First-principles data

Task: estimate the HSEsol result for TlLiIBr (space group R3m).
Answer: calculated E_gap 2.5 eV

Task: estimate the DFT-PBEsol result for a (001)-oriented surface of ordered Hf₀.₅Zr₀.₅O₂ (space group P2₁, No. 4) (10.4 Å slab).
Answer: electron affinity χ 1.5 eV

Q: What does PW91 give for a (112̄0)-oriented surface of WC-type molybdenum mononitride (space group P6̄m2, No. 187) (8.6 Å slab)?
A: The E_vac − E_F is 4.4 eV.
Measurements on MoN (phase not stated) find a work function of 5.33 eV (capacitor top electrode material).

Task: estimate the PBE+D3(BJ) result for a sheet of BiSbSe2Te (space group R3m) (3 layers).
Answer: ionization potential 5.2 eV

Q: What does DFT-r2SCAN give for a (110)-oriented surface of ordered Zr₀.₅Ti₀.₅N (space group P4/mmm, No. 123) (8.9 Å slab) (remark: doubtful: it includes the strain energy of another functional's geometry)?
A: The surface energy σ is 1.5 J/m².

Task: estimate the WC result for a (110)-oriented surface of alpha-cesium chloride (space group Pm3̄m, No. 221) (8.6 Å slab).
Answer: ionization potential 5.4 eV
Experimentally, CsCl (Pm-3m) has an ionisation energy of 7.71 eV (photoelectric threshold).

Task: estimate the MACE-MPA-0 (machine-learned potential) result for Li4MgHg3 (space group Im-3m).
Answer: bulk modulus B 28 GPa

Task: estimate the DFT (LDA) result for C54 titanium disilicide.
Answer: average DOS within approximately ±0.2 eV of the Fermi level 0.356 states/eV per atom